{"formula": "amorphous In-Ga-Zn-O (In:Ga:Zn = 1:2:1)", "case": "O atom (neighbours Ga at 1.84 Å (which has 4 O), Ga at 1.89 Å (3 O), Zn at 2.02 Å (4 O); 2.66 Å from the defect) at an O vacancy (charge +1; the missing O was bonded to 1 In and 2 Ga; nearest metals Ga at 1.6 Å, Ga at 2.8 Å, In at 2.8 Å, In at 2.9 Å and Zn at 3.2 Å)", "xc": "DFT (r2SCAN)", "remark": "a learned potential made the glass; this form is never the stable one in HSE06", "s-like net spin within the atom's PAW radius [electrons]": 0.007, "p spin population ρp inside the atom's PAW sphere [electrons]": 0.059}
{"formula": "amorphous phase of InGaZnO4 (3 K/ps quench)", "case": "Zn atom (neighbours O at 1.95, 2.00, 2.02 and 2.12 Å; nearest metal Zn at 2.80 Å; 1.88 Å from the defect) at an O vacancy (charge +1; the missing O was bonded to 1 In, 1 Ga and 2 Zn; nearest metals Ga at 1.8 Å, Zn at 1.9 Å, In at 2.5 Å, Zn at 2.8 Å and Ga at 3.6 Å)", "xc": "HSE06 on r2SCAN geometries", "remark": "a learned potential made the glass; it may ionize in a larger cell; this form is never the stable one in HSE06", "s-like net spin within the atom's PAW radius [electrons]": 0.011, "p spin population ρp inside the atom's PAW sphere [electrons]": 0.009, "d-orbital spin population in the atom's PAW sphere [electrons]": 0.010}